Calculations on Hg on the Zn site (Hg(Zn)) in VNi2Zn [P4/mmm, no. 123] (on 1 of 8 sublattice sites) with HSE06 hybrid DFT (remark: doubtful: it includes the strain energy of another functional's geometry) yield a substitution energy of 1.29 eV. Calculations on the Cu3In2 (0001) surface [P-3m1, no. 164] (5.4 Å thick film) with DFT (PBEsol) (remark: doubtful) yield a work function of 4.23 eV. Calculations on CaZn2 [P63/mmc, no. 194] with HSE06 hybrid DFT yield a density of states within about 0.4 eV of the Fermi level of 0.385 states/eV per atom. With DFT (PBEsol), we obtain for the Ca2NH (110) surface [Fd-3m, no. 227] (8.8 Å thick film) an ionization energy of 2.37 eV. Calculations on a neutral Li monovacancy (VLi) (site 1 of 2) in Li2CaThTe4 [P2/m, no. 10] (32-atom cell, μ_i = μ_i(pure element)) with r2SCAN meta-GGA yield a defect formation energy of 2.69 eV. With DFT (PBEsol), we obtain for the Mn5Ni (10-10) surface [P-62m, no. 189] (14.8 Å thick film) (remark: doubtful) a calculated band gap of 0.00 eV. Calculations on Zr3Ni2Si4 [C2/m, no. 12] with DFT (PBEsol) yield a density of states within about 0.2 eV of the Fermi level of 0.376 states/eV per atom, a shear modulus (Hill average) of 93.01 GPa, a Young's modulus (Hill average) of 235.6 GPa, a Poisson's ratio (Hill average) of 0.267, a longitudinal speed of sound in a polycrystal of 6.891 km/s and a transverse speed of sound in a polycrystal of 3.886 km/s. Calculations on In substituting for Sn (site 1 of 3) in CaNb6Sn6 [P6/mmm] (1 in 12) with rVV10 yield a density of states within about 0.4 eV of the Fermi level of 0.594 states/eV per atom. With DFT-LDA, we obtain for the (110) surface of Y2CuGa [Fm-3m] (12.3 Å film) (remark: doubtful: it includes the strain energy of another functional's geometry) a surface energy of 1.23 J/m2. Calculations on Sn on the Si site (SnSi) in ZnIn2SiO6 [R-3, no. 148] (on 1 of 4 sublattice sites) with SCAN (remark: doubtful: it includes the strain energy of another functional's geometry) yield a substitution energy of 3.73 eV. Calculations on Rb2PdSSe [Cm, no. 8] with MACE-MPA-0+D3(BJ) (machine-learned potential) yield a volume of 27.3 Å³/atom. With r2SCAN+SOC, we obtain for the (110) surface of ScZrRuIr [F-43m] (6.8 Å film) (remark: doubtful) a density of states within about 0.2 eV of the Fermi level of 0.773 states/eV per atom.